formula	space group	system	method	remark	result	measured
Sn3Te	I-4	-	LDA	-	density of states within about 0.4 eV of the Fermi level 0.544 states/eV per atom	-
Fe7Pt3PdNi3	P4mm	on the lattice of Fe7Co3PdNi3	PBEsol	-	density of states within about 0.4 eV of the Fermi level 0.921 states/eV per atom; spin polarisation near the Fermi level -33.24 %; shear modulus (Hill average) 139.9 GPa; Young's modulus (Hill average) 369.0 GPa; elastic constant C11 555.0 GPa; elastic constant C12 164.8 GPa	-
Ga2AlNAs2	P3m1	-	BEEF-vdW	-	density of states within about 0.4 eV of the Fermi level 0.106 states/eV per atom	-
Ga8N4P2SbAs	Cm	-	r2SCAN	-	density of states within about 0.4 eV of the Fermi level 0.095 states/eV per atom	-
Sr6TaO8	Fm-3m	-3% biaxial strain in the (001) plane	r2SCAN	-	density of states within about 0.4 eV of the Fermi level 0.314 states/eV per atom; energy relative to the unstrained cell 18.78 meV/atom; mean in-plane stress, positive in tension -5.757 GPa	-
HfNbSe4	P-3m1	-	rVV10	-	density of states within about 0.4 eV of the Fermi level 0.403 states/eV per atom	-
CrAsSiO	Pmmn	spins up-down-up-down	MS0	doubtful: the cell may not be fully relaxed	density of states within about 0.4 eV of the Fermi level 0.269 states/eV per atom; largest spin moment on one atom 3.576 μB	-
MnAl6	Cmcm	-2.4% uniaxial strain along [010]	HSE06	-	density of states within about 0.4 eV of the Fermi level 0.206 states/eV per atom; energy relative to the unstrained cell 5.348 meV/atom; uniaxial stress, positive in tension -4.835 GPa	-
Sc4AgZn2Al	C2/m	C2/m order	PBEsol	-	density of states within about 0.4 eV of the Fermi level 0.805 states/eV per atom; energy relative to the R-3m order 0.588 meV/atom	-
Pd4NiAuIn6	I4/mmm	-	PBEsol	-	density of states within about 0.4 eV of the Fermi level 0.324 states/eV per atom; shear modulus (Hill average) 28.06 GPa; Young's modulus (Hill average) 78.39 GPa; elastic constant C11 177.3 GPa; elastic constant C12 83.85 GPa; elastic constant C13 117.3 GPa	-
RuIr2Co	Pmmm	spins up-up-down	LDA	-	density of states within about 0.4 eV of the Fermi level 1.183 states/eV per atom; largest spin moment on one atom 0.017 μB	-
Ti2RuNi2Si5	I4mm	I4mm order with 56% unlike pairs	r²SCAN+rVV10	-	density of states within about 0.4 eV of the Fermi level 0.441 states/eV per atom; energy relative to the P4/mmm order 11.95 meV/atom	-
WTiCo8Al2	P3m1	-	HSE06	-	density of states within about 0.4 eV of the Fermi level 0.440 states/eV per atom; spin polarisation near the Fermi level -17.92 %; largest spin moment on one atom 1.970 μB	-
Ti2TaMoGe2	Pmc21	on the lattice of Hf2TaMoGe2	vdW-DF-C09	-	density of states within about 0.4 eV of the Fermi level 0.454 states/eV per atom	-
Ca3SnGe5P6	Cm	-	LDA	-	density of states within about 0.4 eV of the Fermi level 0.118 states/eV per atom	-
Re3ZrS4Te4	R3m	-	MS0	-	density of states within about 0.4 eV of the Fermi level 0.406 states/eV per atom	-
mawsonite (Cu6Fe2SnS8)	-	-	PBEsol	not the ground state	density of states within about 0.4 eV of the Fermi level 0.460 states/eV per atom; spin polarisation near the Fermi level 21.67 %; largest spin moment on one atom 2.169 μB	-
YMn2C2	I4/mmm	spins alternating (100) planes	PBEsol	-	density of states within about 0.4 eV of the Fermi level 0.872 states/eV per atom; largest spin moment on one atom 0.000 μB; energy relative to the ferromagnetic start 12.27 meV per Mn atom	-
TaGe2	Pnma	-	r2SCAN	-	density of states within about 0.4 eV of the Fermi level 0.433 states/eV per atom; shear modulus (Hill average) 103.2 GPa; Young's modulus (Hill average) 253.0 GPa; Poisson's ratio (Hill average) 0.226; longitudinal speed of sound in a polycrystal 5.213 km/s; transverse speed of sound in a polycrystal 3.103 km/s	-
SrPdFeAs2	F222	+2.4% uniaxial strain along [001]	PBEsol	-	density of states within about 0.4 eV of the Fermi level 0.585 states/eV per atom; largest spin moment on one atom 2.260 μB; energy relative to the unstrained cell 0.593 meV/atom; uniaxial stress, positive in tension 0.634 GPa	-
URuB4	Cmmm	+3% uniaxial strain along [001]	HSEsol	-	density of states within about 0.4 eV of the Fermi level 0.342 states/eV per atom	-
TiAlCu3	R-3m	R-3m order with 37% unlike pairs	r2SCAN	-	density of states within about 0.4 eV of the Fermi level 0.527 states/eV per atom	-
MnFe4Co2Pd	I4/mmm	-	HSE06	-	density of states within about 0.4 eV of the Fermi level 0.363 states/eV per atom; spin polarisation near the Fermi level -28.66 %; largest spin moment on one atom 3.607 μB	-
In5AlP3Sb3	Amm2	-	HSE03	-	density of states within about 0.4 eV of the Fermi level 0.306 states/eV per atom	-
TaNbAu6Zn4	P4/mmm	at 5 GPa	PBEsol	-	density of states within about 0.4 eV of the Fermi level 0.403 states/eV per atom	-
L12 FePd3	-	spins alternating (111) planes	MS1	-	density of states within about 0.4 eV of the Fermi level 0.901 states/eV per atom; largest spin moment on one atom 3.567 μB; energy relative to the ferromagnetic start 171.9 meV per Fe atom	FePd3 (Cu3Au type, Pm-3m): ordered moment 3.1 μB (for Fe, atomically ordered, neutron diffraction)
LiAgCu4Ga2S8	Amm2	+1% biaxial strain in the (010) plane	PBEsol	-	density of states within about 0.4 eV of the Fermi level 0.624 states/eV per atom; energy relative to the unstrained cell 1.036 meV/atom; mean in-plane stress, positive in tension 0.914 GPa	-
Ta2IrAl3	P6_3/mmc	-	LDA	-	density of states within about 0.4 eV of the Fermi level 0.521 states/eV per atom	-
La4Bi3Te	P2/c	+0.5% biaxial strain in the (100) plane	r2SCAN	-	density of states within about 0.4 eV of the Fermi level 0.355 states/eV per atom; energy relative to the unstrained cell 0.437 meV/atom; mean in-plane stress, positive in tension 0.383 GPa	-
UAuSb2	P4/nmm	+3% biaxial strain in the (001) plane, other dimensions held	HSEsol	-	density of states within about 0.4 eV of the Fermi level 0.489 states/eV per atom	-
PtPd5Ni6	Pmm2	-	vdW-DF2	-	density of states within about 0.4 eV of the Fermi level 1.663 states/eV per atom; spin polarisation near the Fermi level -47.48 %; largest spin moment on one atom 0.740 μB	-
Zr4Ta2SiC4	C2/m	at 4 GPa	r2SCAN	-	density of states within about 0.4 eV of the Fermi level 0.313 states/eV per atom	-